DFT results

## hafnium oxide [Pca21], (Vac_O–Vac_O) defect complex, charge +1, spin 1/2, on the O site with 3 Hf at a mean 2.10 Å and the O site with 4 Hf at a mean 2.18 Å, about C1 symmetry, nucleus: Hf with 6 O at 2.10 to 2.21 Å, with the most spin
DD-PBE0 on HSE06 geometries results
remark: hardly checked against measurements for such a metal; the electron may be partly the host's own; the orbital term is left out, and may be large; the isotropic part lacks core polarization
Hf-177 isotropic HFCC: 165 MHz
b(¹⁷⁷Hf) in A∥ = a + 2b: 11.7 MHz